DFT results

| crystal | symmetry | case | theory | remark | result |
|---|---|---|---|---|---|
| RuAl | Pm-3m | (100) surface, outer planes as cut: Al/Ru/Al/Ru at depths of 0.0/1.5/3.0/4.5 Å | r2SCAN+rVV10//rev-vdW-DF2 | not checked against measurements | γ<sub>surf</sub> (at mid-range chemical potentials) 1.9 J/m2 |
| slab model of the monoclinic Hf<sub>0.5</sub>Zr<sub>0.5</sub>O<sub>2</sub> (100) surface (P21/c, free-standing, 6 cation layers) | - | Hf and Zr occupying alternate planes, O adatoms in a peroxide configuration, 1 per side per 27 Å² surface cell | r2SCAN+rVV10 | not checked against measurements | γ<sub>surf</sub> (mean of both faces, relative to the crystal and free O2 at 0 K) 2.3 J/m2; energy with respect to the bulk monoclinic (P21/c) phase and isolated O<sub>2</sub> at 0 K 649.7 meV per cation; ΔE per O added as peroxide (from bare film + O<sub>2</sub>, ΔE < 0 favourable) 0.363 eV; absolute electrostatic potential energy difference between the vacuum regions on either side of the slab 0.93 eV; change in ionization potential relative to the bare film (from the bulk VBM, averaged over both surfaces) 0.58 eV |
| orthorhombic titanium disilicide (TiSi<sub>2</sub>) | Fddd, No. 70 | (010) facet, outer planes as cut: Si/Ti/Si/Si at depths of 0.0/0.7/1.4/2.1 Å, axes: 4.8 × 8.3 × 8.5 Å | RPBE//rev-vdW-DF2 | not checked against measurements | γ<sub>surf</sub> 1.7 J/m2 |
| free-standing HfO<sub>2</sub> slab (parent phase: tetragonal P42/nmc, orientation: (001), cation layers: 6) | - | indices w.r.t. 3.6×3.6×5.2 Å cell, O swapped for 2 F on both sides, 2× per side per 25 Å² | HSE06 on r2SCAN+rVV10 geometries | not checked against measurements; it may have no barrier to the lower form; only metastable | γ<sub>surf</sub> (mean of both faces, relative to the crystal and free HF and H2O at 0 K) -0.8 J/m2; total energy referenced to the monoclinic (P21/c) bulk crystal and isolated HF and H<sub>2</sub>O at T = 0 K -53.4 meV per cation; reaction energy relative to the bare film per O replaced by 2 F, consuming HF and releasing H<sub>2</sub>O (negative if favorable) -1.679 eV; absolute electrostatic potential energy difference between the vacuum regions on either side of the slab 0.00 eV; change in ionization potential relative to the bare film (from the bulk VBM, averaged over both surfaces) 0.49 eV |
| freestanding (100)-oriented antipolar Pbca ZrO<sub>2</sub> thin film with a thickness of 6 cation layers | - | Miller indices referred to a 10.1 × 5.3 × 5.1 Å cell, 1 HF adsorbed per 27 Å² surface cell on each side | r2SCAN on r2SCAN+rVV10 geometries | not checked against measurements | γ<sub>surf</sub> (mean of both faces, relative to the crystal and free HF at 0 K) 0.5 J/m2; energy with respect to the bulk monoclinic (P21/c) phase and isolated HF at 0 K 178.1 meV per cation; energy of the uncleaved crystal above the bulk monoclinic phase (space group P21/c) 39.8 meV per cation; mean HF uptake energy per molecule, relative to the adsorbate-free film (negative if downhill) -2.307 eV |
| free-standing brookite TiO<sub>2</sub>(001) slab with 6 cation layers | - | Miller indices referred to a 9.2 × 5.4 × 5.1 Å cell, 7 H<sub>2</sub>O adsorbed per 50 Å² surface cell on each side | r2SCAN+rVV10 | this method missed its lab check | γ<sub>surf</sub> (mean of both faces, relative to the crystal and free H2O at 0 K) -1.0 J/m2; mean H<sub>2</sub>O uptake energy per molecule, relative to the adsorbate-free film (negative if downhill) -1.057 eV |
| unsupported 8-cation-layer slab model of the (01-12) surface of α-Al<sub>2</sub>O<sub>3</sub> (corundum, R-3c) | - | indexing cell: 4.8 × 4.8 × 13.0 Å, in-plane lattice: relaxed, reference area: as cut, surfaces: bare | r2SCAN+rVV10 | not checked against measurements | γ<sub>surf</sub> (mean of both faces) 2.2 J/m2; energy relative to the bulk α (corundum, R-3c) phase 414.1 meV per cation; absolute electrostatic potential energy difference between the vacuum regions on either side of the slab 0.00 eV |
| Rh2Si | Pnma | (001) surface, outer planes as cut: Si/Rh/Rh/Si at depths of 0.0/0.7/1.5/2.1 Å, axes: 5.5 × 3.9 × 7.4 Å | optB88-vdW//rev-vdW-DF2 | not checked against measurements | γ<sub>surf</sub> (at mid-range chemical potentials) 2.4 J/m2 |
| (11-20) slab in vacuum with 10 cation layers cleaved from bulk wurtzite GaN (space group P6_3mc) | - | unpassivated | LDA on r2SCAN+rVV10 geometries | not checked against measurements | γ<sub>surf</sub> (mean of both faces) 2.0 J/m2; ΔE vs. bulk WZ (P63mc) 364.6 meV per cation; absolute electrostatic potential energy difference between the vacuum regions on either side of the slab 0.00 eV |
| a free-standing (110) film of 4 cation layers cut from rutile (P42/mnm) GeO2 | - | 2×1 cell, with 2 × (O replaced by 2 F) on each face per 36 Å² cell | r2SCAN on r2SCAN+rVV10 geometries | not checked against measurements | γ<sub>surf</sub> (mean of both faces, relative to the crystal and free HF and H2O at 0 K) 0.0 J/m2; energy relative to the bulk rutile (P42/mnm) phase and free HF and H2O at 0 K -6.4 meV per cation; reaction energy relative to the bare film per O replaced by 2 F, consuming HF and releasing H<sub>2</sub>O (negative if favorable) -1.319 eV; absolute electrostatic potential energy difference between the vacuum regions on either side of the slab 0.00 eV |
| free-standing (100) film of 3 cation layers cut from body-centred tetragonal (P42/mnm) AlN | - | 5.3 x 5.3 x 3.1 Å reference cell for hkl, uncovered surfaces | one-shot HSE06 on r2SCAN+rVV10 orbitals and geometries | not checked against measurements | γ<sub>surf</sub> (mean of both faces) 1.6 J/m2; ΔE vs. bulk WZ (P63mc) 617.5 meV per cation; energy of the crystal that it was cut from relative to the bulk wurtzite (P63mc) phase 66.6 meV per cation |
| cubic rhodium (Rh) | Fm-3m, No. 225 | (331) facet, stepped surface with (111) terraces, unreconstructed | RPBE on rescaled PBEsol geometries | not checked against measurements | γ<sub>surf</sub> 2.1 J/m2 |